First-principles data

According to MACE-MPA-0 (machine-learned potential), LiAsO2 in R-3m, no. 166 has a lowest zone-center optical phonon frequency (negative if imaginary) of -206.2 1/cm. At the rSCAN level, MgZnSi2O6 in Cm shows an electron band mass of 0.39 m_0. At the DFT (LDA) level, a sheet of In5GaSe6 (+4.8% biaxial strain in its plane) shows a computed bandgap energy of 0.80 eV. According to DFT-PBE, Nb5C2N3 in R-3m, no. 166 has a DOS near E_F (about ±0.2 eV) of 0.447 states/eV per atom. According to DFT-PBE, TlCdI3 in Cmcm, no. 63 (at the lattice parameters of TlGeI3) has a computed direct gap E_g,dir of 2.130 eV. According to GFN1-xTB (tight binding), Pb2SeTe in R-3m, no. 166 (biaxially strained by +2% in the (0001) plane, cell otherwise fixed) has a strain energy E_s of 13.85 meV per atom and an average in-plane normal stress (+ tensile, − compressive) of 3.849 GPa. At the DFT-PBEsol level, Si3CGe2 in Imm2 shows a DOS near E_F (about ±0.2 eV) of 0.086 states/eV per atom. According to AM05+U, Cu2InGaO4 in P-3m1 has a G_H of 41.08 GPa, a VRH-averaged elastic modulus E of 112.2 GPa, a stiffness matrix element C11 of 183.9 GPa, a stiffness matrix element C12 of 83.83 GPa and a stiffness matrix element C13 of 101.6 GPa. According to MACE-MPA-0 (machine-learned potential), YLuTa2O8 in P2 has an atomic volume of 12.6 A^3/atom. According to MACE-MPA-0 (machine-learned potential), Sc3TaO7 in C222_1, no. 20 has a lowest zone-center optical phonon frequency (negative if imaginary) of -86.99 1/cm. At the DFT (LDA) level, ScCl3 in R-3, no. 148 ((0001) biaxial strain, ε = +4.5%) shows a directionally averaged hole effective mass (harmonic mean) of 0.980 m_0, a strain energy E_s of 13.70 meV per atom and an average in-plane normal stress (+ tensile, − compressive) of 2.421 GPa. At the MACE-MPA-0 (machine-learned potential) level, BaCaTi2O6 in P4/mmm, no. 123 (biaxially strained by +4.5% in the (110) plane, cell otherwise fixed) shows a strain energy E_s of 58.49 meV per atom and an average in-plane normal stress (+ tensile, − compressive) of 14.90 GPa.